{"compound": "OH-terminated amorphous SiO2 (4.1 OH nm⁻²)", "system": "band of the Si-O stretch of OH bonded to Si (mixed with the motion of the slab's own bonds; the lower in wavenumber of 2 such; one mode per cell) at the reacting site before the step O-H* + SiH2I2 → O-SiH2I* + HI, 1.5 nm² cell", "method": "rev-vdW-DF2", "remark": "not checked against measurements; one small patch, and a learned potential made the glass; less sure, as it couples to atoms that were held", "absolute IR intensity A per cell (E-field perpendicular to the surface) [km/mol]": 1.5}
{"compound": "wurtzite Al0.75Sc0.25N with La on 16.7% of the cation sites", "system": "(0001) film at +3% biaxial strain, one quasi-random Al28Sc12La8N48 cell", "method": "r2SCAN+rVV10", "mass density ρ [g/cm3]": 4.082, "effective frequency of polar phonons polarised perpendicular to c [cm-1]": 458, "effective frequency of polar phonons polarized along c [cm-1]": 397}
{"compound": "an O vacancy near the interface of amorphous Al2O3 on bixbyite In2O3(001)", "system": "2.5 Å into the bixbyite In2O3 from interface 2, total charge 0, reaction: the O vacancy + H2 → 2 H on its cations", "method": "hybrid DFT (HSE06)", "remark": "one path at one site in one model; not checked against measurements", "forward energy barrier [eV]": 0.34, "E_a,rev [eV]": 1.37, "energy of the final state relative to the initial state [eV]": -1.04}
{"compound": "reaction AlH2(OH2)(g) → AlH2(g) + H2O(g)", "method": "r2SCAN-D4//ωB97X-D3(BJ)", "remark": "not checked against measurements", "BDE at 0 K [eV]": 0.67}
{"compound": "monoclinic Hf0.5Zr0.5O2, space group P21/c, doped with aluminum (12.5% of cation sites) and containing 3.12% compensating oxygen vacancies", "system": "clamped to the polar phase's (111) plane at 0% biaxial strain, in its own lowest orientation, one quasi-random Hf14Zr14Al4O62 cell", "method": "r2SCAN+rVV10", "remark": "not checked against measurements; the monoclinic phase is strongly distorted", "smallest of the three pseudocubic lattice parameters [Å]": 5.050, "intermediate pseudocubic lattice parameter [Å]": 5.106, "maximum pseudocubic lattice parameter [Å]": 5.360}
{"compound": "Cu", "space_group": "Fm-3m", "system": "helium interstitial, another low site, He next to 6 Cu, 1.79 Å from the nearest ideal Cu site", "method": "RPBE on rescaled r2SCAN geometries", "remark": "not checked against measurements", "relative energy E_rel with respect to the site most favoured by r2SCAN (He with 4 neighbouring Cu, no zero-point correction) [eV]": 0.01}
{"compound": "4H-SiC", "system": "substitutional mercury on the silicon site, on the hexagonal site of Si, net spin 3 μB at charge +1 and 2 μB at charge 0", "method": "hybrid DFT (HSE06)", "remark": "such values missed their lab check", "Franck–Condon relaxation energy in charge state +1 after a vertical transition from charge state 0 [eV]": 0.26, "S_HR in charge state +1, from the geometry of charge state 0": 5.8, "effective phonon energy ħΩ in charge state +1, along the +1/0 configuration coordinate [meV]": 34, "Franck–Condon relaxation energy in charge state 0 after a vertical transition from charge state +1 [eV]": 0.28, "S_HR in charge state 0, from the geometry of charge state +1": 5.9, "effective phonon energy ħΩ in charge state 0, along the +1/0 configuration coordinate [meV]": 37}
{"compound": "Hf-substituted perovskite BaTiO3 (3 Hf on Ti sites per 8 formula units)", "system": "one quasi-random cell, stress-free, space group Cm, pseudocubic axes a ≤ b ≤ c, single domain at 0 K and fixed strain", "method": "DFT (PBEsol)", "remark": "the same calculation in r2SCAN+rVV10 missed its lab check; the cell is polar, so this may be a frozen ferroelectric's response", "smallest principal value of the zero-frequency dielectric tensor": 39.7, "intermediate principal component of the diagonalized static dielectric tensor": 49.1, "static relative permittivity ε_r (maximum principal value)": 51.4}
{"compound": "InGaZnO4", "space_group": "P2/m", "system": "substitutional gold on the gallium site, with its cations ordered, net spin 0 μB at charge 0 and 1 μB at charge -1", "method": "HISS", "remark": "such values missed their lab check", "Franck–Condon relaxation energy in charge state 0 after a vertical transition from charge state -1 [eV]": 1.33, "S_HR in charge state 0, from the geometry of charge state -1": 49, "effective phonon energy ħΩ in charge state 0, along the 0/-1 configuration coordinate [meV]": 23, "Franck–Condon relaxation energy in charge state -1 after a vertical transition from charge state 0 [eV]": 1.55, "S_HR in charge state -1, from the geometry of charge state 0": 65, "effective phonon energy ħΩ in charge state -1, along the 0/-1 configuration coordinate [meV]": 21}
{"compound": "AlI adsorbed on Al-terminated Al3Ti(110)", "method": "rev-vdW-DF2", "remark": "this method missed its lab check on binding energies", "harmonic-oscillator adsorption free energy at 10 Pa, 200 °C [eV]": -0.98, "harmonic-oscillator adsorption free energy at 10 Pa, 300 °C [eV]": -0.73, "harmonic-oscillator adsorption free energy at 10 Pa, 400 °C [eV]": -0.49}
{"compound": "gas-phase reaction CH3CH2OH + Si(NH2)(OSiH3)3 → NH3 + Si(OSiH3)3(OCH2CH3)", "system": "second reactant: a molecular model of an amino group on oxide; surface modeled: silicon oxynitride", "method": "PBE0-D3(BJ)//ωB97X-D3(BJ)", "remark": "not checked against measurements", "Δ‡H at 298 K (singlet PES, referenced to separated reactants) [kJ/mol]": 50.6}
{"compound": "TaAs", "space_group": "I41md", "system": "free-standing 0.62 nm diameter [100] nanowire, 6 atoms per repeat, as Ta3As3", "method": "DFT (r2SCAN)", "remark": "not checked against measurements", "formation energy per atom relative to the parent bulk crystal at 0 K [eV atom⁻¹]": 0.949, "effective surface energy γ_eff at 0 K (excess energy per nominal area) [J/m2]": 1.36}
{"compound": "two-layer SnS2 with antiparallel alignment and atomic planes ordered AbC AcB from bottom to top", "system": "at -4% biaxial strain, sites lettered from the bottom, anions in capitals", "method": "DFT-LDA", "remark": "not checked against measurements", "valence band edge referenced to the upper vacuum level [eV]": -6.418, "E_CBM − E_vac (top side) [eV]": -5.298}
{"compound": "aqueous half-reaction [VOCl(OH)(H2O)2] + e⁻ ⇌ [VCl(OH)3(H2O)]⁻", "method": "ωB97M-V/SMD//B3LYP-D4 with no outer waters and a literature proton hydration energy", "remark": "this method missed its lab check; the method's mean absolute error on like measurements is 0.49 V", "standard electrode potential vs SHE [V]": 0.23}
{"compound": "zinc and molybdenum co-doped GaN, hexagonal BN-like polymorph with planarity enforced, 12.5% and 4.17% of cation sites respectively", "system": "stress-free, one quasi-random Ga40Zn6Mo2N48 cell", "method": "r2SCAN+rVV10", "average effective coordination number of Ga": 3.6, "mean bond length of gallium atoms [Å]": 1.942, "average effective coordination number of Zn": 3.5, "mean bond length of zinc atoms [Å]": 2.001, "average effective coordination number of Mo": 3.6, "mean bond length of molybdenum atoms [Å]": 1.875}
{"compound": "surface reaction CH2NH2_ads → CH2_ads + NH2_ads at the Al-terminated (001) surface of θ-CuAl2", "method": "rev-vdW-DF2", "remark": "not checked against measurements", "reaction energy for separately adsorbed reactants and products [eV]": -1.29}